When interstitial O at the threading mixed (a+c) dislocation in GaN [P6_3mc] (1/3⟨11-23⟩(1-100) slip system, dislocation line along [0001], lowest-energy core configuration found, 1 defect per 10.4 Å of dislocation length) is calculated with dielectric-dependent r2SCAN hybrid on r2SCAN geometries (remark: the same calculation in r2SCAN missed its lab check in Si; the core shifts or is rebuilt, so it depends on the defects' spacing; may not be converged with the cell's size), the binding energy to the dislocation (positive = attractive) for a mid-gap Fermi level, charge state +1 at the core and 0 in the bulk is 4.50 eV. We ran LAK on r2SCAN geometries on heavily doped GaAs (F-43m) with 1.56% substitution of Ga by Ca ([Ca] = 3.4×10²⁰ cm⁻³) (neutral dopants in a periodic supercell, undoped r2SCAN lattice parameters, without SOC) (remark: not checked against measurements) and found that its height of the valence-band maximum (VBM) above the Fermi energy is 0.102 eV and its depth of the Fermi level below the CBM is 1.491 eV. When the reaction Si-Si + H2 → Si-H + H-Si of one molecule with one Si-Si bond in amorphous SiOₓ with x = 1.5 (modelled as Si44O66) (at one 2.36 Å bond picked for a low transition state, with the attacked Si bonded to 2 O and 2 Si, and the leaving Si to 2 O and 2 Si at angles of 97°, 115° and 117° to the bond) is calculated with r2SCAN+rVV10 (remark: the glass is a bond-switching model; other bonds change too; the highest of 2 saddles), the ΔE_ZPE at the TS (vs. free gas + empty glass) is 0.08 eV. When the removal of one surface atom as SiF4(g) on rearranged form of amorphous Si3N4 with F and NH, after replacing 3.4 N per nm² by 3 F each (1.16 nm² cell) is calculated with RPBE//r2SCAN+rVV10 (remark: not checked against measurements; a rebuilt layer, which a real surface needn't reach; an upper bound; one patch of a glass that a learned potential made), the removal energy at the easiest site found, with any ligands taken from the surface is 1.48 eV.